Computed values

crystal & space group & system & method & remark & result \\
\hline
MgAl2O4 spinel & Fd-3m & Li atom occupying an Al lattice site & DD-RSH-CAM & - & distance between Li and its nearest neighbor O in the +2 charge state 1.76 angstrom; Li off-site displacement, q = +2 0.48 angstrom; distance between Li and its nearest neighbor O in the +1 charge state 1.88 angstrom; Li off-site displacement, q = +1 0.38 angstrom; distance between Li and its nearest neighbor O in the 0 charge state 1.87 angstrom; Li off-site displacement, q = 0 0.38 angstrom \\
YAG (Y3Al5O12) & Ia-3d & Li atom occupying an Al lattice site, at the 24d position, 4 × O at ⟨d⟩ = 1.77 Å & r²SCAN & this charge state isn't settled & distance between Li and its nearest neighbor O in the +2 charge state 1.75 angstrom; Li off-site displacement, q = +2 1.27 angstrom; distance between Li and its nearest neighbor O in the +1 charge state 1.76 angstrom; Li off-site displacement, q = +1 0.73 angstrom; distance between Li and its nearest neighbor O in the -1 charge state 1.85 angstrom; Li off-site displacement, q = -1 0.18 angstrom \\
Pb2ZrTiO6 & R3m & interstitial Li & DD-RSH-CAM & this charge state isn't settled & distance between Li and its nearest neighbor O in the +1 charge state 1.97 angstrom; distance between Li and its nearest neighbor O in the 0 charge state 1.96 angstrom \\